First-principles data

## the gas-phase reaction InMe2(iPr-amd) → InMe2 + iPr-amd, iPr-amd: N,N'-diisopropylacetamidinato
PBE0-D3(BJ) results
shortest In-N bond length to the leaving ligand in the reactant: 2.225 Å
longest In–N distance to the leaving group in the reactant: 2.228 Å
Σ(Wiberg-Mayer bond orders) to the leaving ligand: 0.96
atoms-in-molecules (AIM) charge on the leaving ligand in the reactant: -0.59 e
vertical electronic dissociation energy (unrelaxed fragments): 396 kJ/mol